formula & symmetry & functional & G₀W₀ quasiparticle gap opening relative to HSE06 [eV] \\
\hline
PbMgCd$_{4}$O$_{2}$(OH)$_{6}$F$_{4}$ & Pm & derived from G₀W₀@HSE06 & 1.33 \\